DFT results

Mo8N16Sc3 in P2/m was studied in r²SCAN, where its heat of formation equals -0.87 eV/atom.
Within r²SCAN, RePt7 in Fm-3m is found to have a heat of formation of 0.04 eV/atom.
γ-InSe was studied in r2SCAN+rVV10, where its atomic volume equals 29.5 Å³ per atom.
AlFeO4V in Imma was studied in r2SCAN+rVV10, where its ρ_calc equals 4.70 g/cm3, its formation energy ΔEcp relative to the most competing phases equals 36 meV atom⁻¹ and its cohesive energy per atom equals 6.13 eV/atom.